BaCu4As2 [R-3m, #166] by HSE06 hybrid DFT => calculated bandgap 0.00 eV
RbLi2F3 [I4/mmm, #139] by HSE06 hybrid DFT => calculated bandgap 9.29 eV
Cu2AuIn2 [P3m1, #156] by DFT (PBEsol) => calculated bandgap 0.00 eV
CSe2 [Cmce], at 4.5 GPa by HSE06+D3 => calculated bandgap 1.90 eV